First-principles data

| Crystal | System | Method | Result |
|---|---|---|---|
| β-Si3N4(0001) with 6.0 NH2 and 6.0 NH per nm² | reaction N-H* + Al(NMe2)3 → N-Al(NMe2)2* + HNMe2 (first ligand exchange), 1.50 nm² cell | r2SCAN+rVV10 | TS bond length of the new H-N bond 1.36 angstrom; TS bond length of the new Al-N bond 1.95 angstrom; TS bond length of the scissile N-H bond 1.30 angstrom; TS bond length of the scissile Al-N bond 1.95 angstrom; lower bound on the magnitude of the TS imaginary frequency 1285 cm⁻¹ |
| (101) surface of α-cristobalite SiO2 with 4.9 Q³ silanols per nm² | reaction Si-O-H* + Sn(NMe2)4 → Si-O-Sn(NMe2)3* + HNMe2 (next cycle's ligand exchange; following O-H* + SiCl4 → O-SiCl3* + HCl and then O-SiCl3* + H2O → O-SiCl2(OH)* + HCl and then O-SiCl2(OH)* + H2O → O-SiCl(OH)2* + HCl and then O-SiCl(OH)2* + H2O → O-Si(OH)3* + HCl; the grafted Si is bonded to one O of the surface), slab area 1.63 nm² per cell | r2SCAN+rVV10 | TS bond length of the new H-N bond 1.38 angstrom; TS bond length of the new Sn-O bond 2.51 angstrom; TS bond length of the scissile O-H bond 1.15 angstrom; TS bond length of the scissile Sn-N bond 2.11 angstrom; lower bound on the magnitude of the TS imaginary frequency 564 cm⁻¹ |